First-principles data

Q: What does RPBE on r2SCAN geometries give for Fe migration by the interstitial mechanism in ZrSi2 (Cmcm) (axes c < a < b)?
A: The transition-state iron magnetic moment is 0.45 μB.

Q: What does DD-r2SCAN give for the S_O–Al_Si pair in quartz (silica) (P3221) (most favourable atomic arrangement for each defect charge) (remark: not checked against measurements)?
A: The relaxation volume for q = -1, EF at the VBM is 31.3 Å³, the ΔV_rel (q = -1, EF = EC) is 10.6 Å³, the dΔE_f/dε for (001) in-plane biaxial strain (positive in tension), q = -1, εF = 0 at the VBM is -139 meV/%, the lowest slope of formation energy vs. tensile strain among defect orientations, uniaxial stress along [100], charge -1, Fermi level at the valence band maximum is -91 meV/% and the formation energy change per unit tensile strain under [100] uniaxial stress, highest value over orientations, q = -1, EF at the valence band maximum is -28 meV/%.

Q: What does PBEsol on r2SCAN geometries give for iron interstitial migration in NbSi2 (niobium disilicide) (P6222) (remark: not checked against measurements)?
A: The activation energy for migration in the [001] direction is 2.33 eV, the migration barrier in all three dimensions is 2.52 eV and the solution energy at the highest saddle point, relative to bulk Fe is 3.71 eV.

Q: What does HSE06 on r2SCAN+rVV10 geometries give for polar Pca2₁ ZrO2 with cation-site fractions of 6.25% La and 6.25% Ta (coherent with the (001) plane of the polar phase at +2% biaxial strain, in its own most stable orientation, one SQS supercell (Zr28La2Ta2O64)) (remark: not checked against measurements)?
A: The theoretical energy band gap (counting any defect levels) is 5.26 eV.

Q: What does PBEsol on r2SCAN geometries give for Be_C in Mo2C (dimolybdenum carbide) (Pbcn) (remark: not checked against measurements)?
A: The Be impurity formation energy, referenced to bulk Be and diamond is 2.11 eV.

Q: What does harmonic transition-state theory on r2SCAN+rVV10//rev-vdW-DF2 give for the transfer of one hydrogen atom from CH3CH(CH3)OH* to the surface, leaving CH3CH(CH2)OH*, on Rh(111) initially covered with 1.9 Cp rings/nm² (1.57 nm² of surface per periodic cell) (remark: the same calculation in rev-vdW-DF2 missed its lab check on clean surfaces' barriers; the slab's lower magnetic state isn't used; may be too fast, as any rise to the separated fragments isn't counted)?
A: The log10 of the rate constant of the forward reaction in s⁻¹ at 200 °C is 7.1, the log10 of the rate constant of the forward reaction in s⁻¹ at 300 °C is 8.0 and the log10 of the rate constant of the forward reaction in s⁻¹ at 400 °C is 8.7.

Task: estimate the PBEsol on r2SCAN geometries result for Sn in solid solution in TiSi (titanium monosilicide) (Pnma) (chemical-potential range limited by precipitation of the pure elements or by vacancies forming spontaneously, without other compounds as competing phases) (remark: not checked against measurements).
Answer: equilibrium activation energy for diffusion by the interstitial mechanism, relative to its most stable site (Ti-rich limit) 7.48 eV and equilibrium activation energy for diffusion by the interstitial mechanism, relative to its most stable site (Si-rich limit) 5.77 eV

Task: estimate the r2SCAN result for the S_C–Mg_Si pair in 4H-silicon carbide (4H polytype, charge 0, on the Si site with 4 C at 1.88 to 1.89 Å and the C site with 4 Si at 1.89 Å, atom: C with 3 Si at 1.81 to 1.83 Å and 1 Mg at 2.03 Å, 2.0 Å from the defect).
Answer: ground-state partial charge on carbon from Bader analysis -2.75 e and C Bader charge variation ΔQ with respect to the perfect lattice -0.02 e

Task: estimate the HSE06-D3(BJ)//r2SCAN+rVV10 result for the etch step (*Si)(*SiH)2SiBr + HCl(g) → (*Si)(*SiH)SiBrCl + *SiH2 (HCl breaking the Si-Si chain bond) on Si(110), with one H on each top Si atom (1.25 nm² cell) (remark: its k-points omit Γ, so the gap may be too wide).
Answer: theoretical electronic band gap of the thin slab prior to the step, with surface states included 2.51 eV, pre-reaction highest occupied energy level of the slab with respect to vacuum -5.71 eV, slab conduction band minimum (CBM) including surface states, relative to vacuum, before reaction -3.20 eV, theoretical post-step slab gap (thin slab, incl. surface states, free of gaseous products) 2.45 eV, E_HOMO of the reacted slab (E_vac = 0, any gas product removed) -5.83 eV and E_LUMO − E_vac of the slab (after the step, any gaseous product desorbed) -3.37 eV

Task: estimate the HSE06-D3(BJ)//r2SCAN+rVV10 result for the ligand transfer F* + Al(CH3)3 → CH3* + AlF(CH3)2, which hands CH3 to a top Sc atom (originally bonded to 5 F) on ScF3(100) at its fivefold site (1.62 nm² cell) (remark: not checked against measurements).
Answer: E_ads of the reactant prior to reaction (more negative = stronger binding) -1.80 eV and net reaction energy including product desorption, relative to the separated reactants 0.79 eV

Q: What does optB88-vdW//rev-vdW-DF2 give for the reaction SiH2I2* → SiH2I* + I* on Si-terminated C54-TiSi2(111) precovered with 3.9 (Cp) per nm² (1.82 nm² of surface per periodic cell) (remark: the same calculation in rev-vdW-DF2 missed its lab check on clean surfaces' barriers; the layer has a lower arrangement that the search missed; the barrier may be far too high, as the top wasn't joined to the reactant; any barrier to entering the layer is left out; no saddle, as the path falls straight to the products)?
A: The peak energy of the proposed reaction pathway with respect to the gaseous reactant is 0.48 eV.

Q: What does RPBE-D3//r2SCAN+rVV10 give for OH adsorbed on graphite(0001) (coverage 0.77 per nm², intact) (remark: not checked against measurements)?
A: The energy of adsorption, negative when adsorption is favorable is -0.58 eV.

Task: estimate the HSE06 on r2SCAN geometries result for AlSb (F-43m) (in shear on (111) along [-1-12], other stresses relaxed) (remark: on a coarse k-mesh that may miss the band edges).
Answer: Eg at the highest stress reached with r2SCAN 0.00 eV

Q: What does r2SCAN give for Ca on Al's site next to Ga on Al's site in α-Al2O3 (R-3c) (charge -1) (remark: such values missed their lab check)?
A: The O 1s EB(defective) − EB(pristine) in the initial-state picture for an atom 1.4 Å from the defect centre is -1.13 eV, the O 1s EB(defective) − EB(pristine) in the initial-state picture for an atom 1.5 Å from the defect centre is -0.74 eV, the O 1s EB(defective) − EB(pristine) in the initial-state picture for an atom 2.3 Å from the defect centre is -0.32 eV, the O 1s EB(defective) − EB(pristine) in the initial-state picture for an atom 2.5 Å from the defect centre is -0.97 eV, the O 1s EB(defective) − EB(pristine) in the initial-state picture for an atom 2.6 Å from the defect centre is -0.14 eV and the O 1s EB(defective) − EB(pristine) in the initial-state picture for an atom 2.7 Å from the defect centre is -1.17 eV.

Q: What does r2SCAN+rVV10 give for O_Se in antimonselite (antimony selenide) (Wyckoff 4c, CN = 3 (Sb), d_avg = 2.76 Å)?
A: The O–Sb nearest-neighbour bond length for charge 0 is 2.04 Å and the off-center distance of the O dopant, charge state 0 is 0.74 Å.

Task: estimate the r2SCAN+rVV10 result for the band of the bend of GeH bonded to three Ge (4 modes per cell) at the reacting site after the step B2H6(g) → BH3* + BH3(g) (at two bonded surface atoms (bare Ge and bare Ge)) on otherwise hydrogen-terminated Ge(110) surface (cell covering 1.4 square nanometres) (remark: the product may have lower forms).
Answer: mean harmonic wavenumber weighted by IR intensity 578 cm^-1 and harmonic frequency with H replaced by D 414 cm^-1

Task: estimate the PBEsol on HSE06 geometries result for Mg on Hf's site next to W on Hf's site in monoclinic HfO2 (P21/c) (charge +1, spin 1/2, about C1 symmetry, nucleus: W with 7 O at 1.80 to 2.24 Å, part of the defect, 3.7 Å from the atom with the most spin) (remark: transition-metal guests' couplings missed their lab check; this charge is never the stable one; the isotropic part lacks core polarization).
Answer: anisotropic ¹⁸³W hyperfine coupling constant b (A∥ = a + 2b) -0.01 MHz

Q: What does LAK with a full core hole on r2SCAN geometries give for an O atom (neighbours Ga at 1.83 Å (which has 4 O), Zn at 1.99 Å (4 O), Zn at 2.12 Å (4 O), Zn at 2.13 Å (5 O)) in amorphous gallium zinc oxide with an atomic Ga:Zn ratio of 1:2 (pristine, quenched model 2, 1 eV broadening, energies calibrated against the measured ZnO peak) (remark: not checked against measurements; a learned potential made the glass)?
A: The σ_peak (O K-edge absorption, 1st of 3 peaks) is 0.90 Mb, the O K-edge XAS peak cross-section (peak 2 of 3) is 1.01 Mb and the O K-edge XANES intensity at the top of peak 3 of 3 (as a cross section) is 0.40 Mb.

Task: estimate the r2SCAN result for a Ga atom (bonded to 4 O; 3.63 Å from the defect) at an O vacancy (charge 0; the missing O was bonded to 3 Ga; nearest metals Ga at 1.4 Å, Ga at 1.7 Å, Ga at 2.1 Å, Ga at 3.1 Å and Ga at 3.6 Å) in amorphous indium gallium oxide with an atomic In:Ga ratio of 1:5 (remark: not checked against measurements; a learned potential made the glass; with the core hole its sign may differ).
Answer: initial-state Ga 1s binding energy relative to the average for gallium in the defect-free film 0.15 eV and initial-state contribution to the Ga 1s binding energy shift, referenced to the same atom with no defect present 0.00 eV

Task: estimate the DD-PBE0 on HSE06 geometries result for Zn_Y in C-type yttrium oxide (charge 0, spin 1/2, on the Y site with 6 O at a mean 2.28 Å, about C1 symmetry, nucleus: Zn with 4 O at 2.00 to 2.21 Å, part of the defect, 2.86 Å from the atom with the most spin) (remark: a lower, rearranged state exists; the isotropic part lacks core polarization).
Answer: a_iso(⁶⁷Zn) -11.2 MHz and ⁶⁷Zn anisotropic hyperfine constant b (A∥ = a + 2b) 0.53 MHz

Task: estimate the HSE06 (partly with r2SCAN force constants) + T-matrix and Boltzmann transport result for Ta_i in GaAs (gallium arsenide) (q = +2, S = 3/2, without phonon–carrier scattering, n_def = 1×10²⁰ cm⁻³) (remark: the same calculation in r2SCAN missed its lab check on dopants that give free carriers; the defect's scattering is probably a little low; leaves out scattering by the defect's spin or reorientation).
Answer: LTC at 300 K with a 20 nm boundary MFP 5.13 W/(m·K), LTC at 300 K with a 100 nm boundary MFP 9.49 W/(m·K) and LTC at 300 K with a 1000 nm boundary MFP 15.6 W/(m·K)

Task: estimate the PBEsol on HSE06 geometries result for Tc on Al's site in wurtzite AlN (P63mc) (charge +2, spin 1, about C3v symmetry, nucleus: N with 1 Tc at 1.94 Å and 3 Al at 1.96 Å, 1.94 Å from the atom with the most spin).
Answer: ¹⁴N isotropic hyperfine coupling constant -1.14 MHz, dipolar hyperfine coupling T of ¹⁴N (A∥ = A_iso + 2T) -1.74 MHz, e²Qq/h (¹⁴N) 1.24 MHz and N↑ − N↓ in the atom's Voronoi cell 0.128 electrons

Task: estimate the HSE06 result for silver interstitial migration in cubic scandium oxide (Ia-3) (path: the lowest for long-range travel, charge +1) (remark: a rival form or path lies close; not checked against measurements).
Answer: migration volume (positive if pressure raises the barrier) 3.8 Å³, lowest slope of migration energy vs. tensile biaxial strain in the (001) plane among hop orientations -64 meV/%, rate of change of the diffusion barrier with equibiaxial tensile strain in the (001) plane, highest value over orientations -23 meV/%, minimum strain derivative of the migration barrier over orientations, uniaxial stress along [110] (tensile strain positive) -73 meV/% and highest change in migration barrier per unit tensile strain over all orientations, uniaxial stress along [110] 55 meV/%

Task: estimate the r2SCAN with semicore states result for an O atom (bonded to 2 Ga and 1 Zn at 1.83 to 1.96 Å) in amorphous In-Ga-Zn oxide (In:Ga:Zn = 3:2:1) (defect-free, quenched sample 5) (remark: such values missed their lab check; a learned potential made the glass).
Answer: ¹⁷O quadrupole coupling C_Q (eQV_zz/h) 4.10 MHz

Task: estimate the harmonic transition-state theory on optB88-vdW//rev-vdW-DF2 result for the splitting of an adsorbed H2 molecule into 2 H adatoms on I-precovered Ir(111), I coverage 5.8 nm⁻² (1.03 nm² of surface per periodic cell) (remark: the same calculation in rev-vdW-DF2 missed its lab check on clean surfaces' barriers; an adsorbed state may be short-lived; only a state on top of the layer, and a chemisorbed one may have been missed; no saddle, as the path falls straight to the products).
Answer: log10 of the rate constant of the forward reaction in s⁻¹ at 200 °C 10.2, log10 of the rate constant of the forward reaction in s⁻¹ at 300 °C 10.2 and log10 of the rate constant of the forward reaction in s⁻¹ at 400 °C 10.3

Q: What does HSE06 give for Zn on Zr's site in monoclinic ZrO2 (P21/c) (net spin 1 μB at charge -1 and 0 μB at charge -2) (remark: one charge is never the lowest (negative U))?
A: The configuration-coordinate difference ΔQ between the q = -1 and q = -2 equilibrium geometries is 3.00 amu^½ Å and the maximum displacement of any atom between the q = -1 and q = -2 geometries is 0.27 Å.

Q: What does HSE06 ΔSCF on r2SCAN+rVV10 geometries give for an O atom (bonded to C and Hf) of intact adsorbed Hf(OMe)4 on hydroxylated (001) face of anatase-phase TiO2 bearing 4.7 terminal OH groups per square nanometer (surface coverage 0.78 nm⁻²) (remark: not checked against measurements; the real surface's full reconstruction is left out)?
A: The O 1s binding energy shift relative to O bonded to C and Hf in gas-phase Hf(OMe)4 is 0.07 eV.

Q: What does r2SCAN on HSE06 geometries give for Pb_Si in beta-silicon nitride (charge -1, spin 1/2, about Cs symmetry, nucleus: N with 2 Si at 1.66 Å and 1 Pb at 2.12 Å, 2.12 Å from the atom with the most spin) (remark: this charge is never the stable one; in a test radical the isotropic part was over 25% off the all-electron value)?
A: The ¹⁴N isotropic hyperfine coupling constant is 55.3 MHz and the dipolar hyperfine coupling T of ¹⁴N (A∥ = A_iso + 2T) is 5.70 MHz.

Task: estimate the PBEsol result for diffusion of the pair of substitutional Ti and a vacancy on Ni sites along the Σ9 (221)[1-10] symmetric tilt grain boundary in CsCl-type NiAl (remark: not checked against measurements; a path might leave an antisite behind; a lower path may exist).
Answer: migration barrier Em, [1-10] direction 2.34 eV, migration barrier Em, [11-4] direction 3.08 eV, lowest activation energy for migration along the boundary minus that in the bulk -0.39 eV and migration barrier in the easiest direction minus the bulk's, plus the segregation energy -1.62 eV

Task: estimate the HSE06 result for the Vac_O–Zn_Ga pair in InGaZnO4 (IGZO) (P2/m) (Ga and Zn ordered in rows, charge 0, spin 1/2, on the O site with 2 Ga and 2 Zn at a mean 1.99 Å, about Cs symmetry, nucleus: Zn with 4 O at 1.97 to 2.21 Å, with the most spin, mean of 2 alike) (remark: this charge is never the stable one; the isotropic part lacks core polarization).
Answer: zinc-67 hyperfine interaction along the principal axis of weakest coupling 171 MHz, ⁶⁷Zn principal hyperfine coupling constant (intermediate in magnitude) 173 MHz and principal component of A(⁶⁷Zn) with the largest absolute value 192 MHz

Task: estimate the transition-state theory with Eckart tunneling on PW6B95-D3(BJ)//ωB97X-D3(BJ) result for the gas-phase proton-transfer reaction W(CH3)5(NH2) + NH3 → W(CH3)4(NH2)2 + CH4 (remark: the same calculation in ωB97M-V missed its lab check on rates).
Answer: log₁₀[k∞(100 °C)/(cm³ molec⁻¹ s⁻¹)] -22.8, log₁₀[k∞(200 °C)/(cm³ molec⁻¹ s⁻¹)] -21.3, log₁₀[k∞(300 °C)/(cm³ molec⁻¹ s⁻¹)] -20.2 and log₁₀[k∞(400 °C)/(cm³ molec⁻¹ s⁻¹)] -19.4

Q: What does HSE06 on r2SCAN geometries give for an O atom (bonded to 2 Ga and 1 Zn; 2.94 Å from the defect) at an O vacancy (charge +2; the missing O was bonded to 1 Ga and 3 Zn; nearest metals Zn at 2.0 Å, Zn at 2.1 Å, Zn at 2.1 Å, Ga at 2.5 Å and Zn at 3.2 Å) in amorphous oxide with a metal composition of In:Ga:Zn = 1:3:6 (remark: such values missed their lab check; a learned potential made the glass)?
A: The ¹⁷O quadrupole coupling C_Q (eQV_zz/h) is 6.83 MHz.